## monoclinic hafnium(IV) oxide [P21/c], Ba on the Hf site, in the q = -2 charge state
r2SCAN meta-GGA results
Bader charge of Hf (mean over 2 atoms 3.5 Å from the defect's centre): 2.63 e
Bader charge of O (one atom 3.5 Å from the defect's centre): -1.31 e
Bader charge of Hf (mean over 4 atoms 3.6 Å from the defect's centre): 2.63 e
Bader charge of O (one atom 4.7 Å from the defect's centre): -1.33 e